Computed values

Within r2SCAN+U, Sr3Co2CmO8 (space group Cm) is found to have a resistivity × MFP, worst axis of 646 ×10⁻¹⁶ Ω m² and a charge-current spin polarization P$_{j}$ of 100 %.
ScCo$_{2}$Al (space group P4/mmm) was studied in DFT-r2SCAN, where its resistivity × MFP, worst axis equals 17.9 ×10⁻¹⁶ Ω m².